{"formula": "Y5Pt3", "sg": "P63/mcm", "case": "r2SCAN structure", "xc": "LAK + Boltzmann transport with a constant mean free path", "remark": "not checked against measurements", "relative resistivity change in a transverse magnetic field (orbital effect, averaged over three axes, B times mean free path of 100 T nm) [%]": 2.8, "relative resistivity change in a transverse magnetic field (orbital effect, averaged over three axes, B times mean free path of 1000 T nm) [%]": 62, "longitudinal Lorentz-force magnetoresistance Δρ/ρ_0 (three-axis mean, B × mean free path = 100 T nm) [%]": 1.3, "longitudinal Lorentz-force magnetoresistance Δρ/ρ_0 (three-axis mean, B × mean free path = 1000 T nm) [%]": 25}
{"formula": "amorphous InGaZnO4 of low density (5.53 g/cm³)", "case": "O atom (bonded to 3 In and 1 Ga; to 3 In without the defect; 3.59 Å from the defect) at interstitial H (charge -1; as H on metal; nearest metals Zn at 1.6 Å, Zn at 1.7 Å, In at 3.2 Å, In at 3.4 Å and Zn at 3.4 Å)", "xc": "HSE06 on r2SCAN geometries", "remark": "such values missed their lab check; a learned potential made the glass; usually not the lowest form at this charge", "C_Q(¹⁷O) [MHz]": -3.60}
{"formula": "wurtzite Al0.75Sc0.25N with 16.7% Ga on the cation sublattice", "case": "(0001) layer under equibiaxial strain of +1%, one Al28Sc12Ga8N48 special quasi-random cell, domain-wall-free polarity inversion through the h-BN-like layered structure", "xc": "PBEsol", "P_sp (half the switching charge along c) [μC/cm2]": 112.3}
{"formula": "HF on amorphous HfO2 bearing 6.7 nm⁻² F", "case": "coverage 0.84 per nm², reacted: split into F (on Hf) and H (on O), 1 F-H bond opened", "xc": "ωB97M-V//r2SCAN+rVV10", "remark": "not checked against measurements; one small patch, and a learned potential made the glass; the surface is metastable, as it has a lower form; other products may be lower", "energy of reactive adsorption from the gas phase, negative for exothermic adsorption [eV]": -1.47}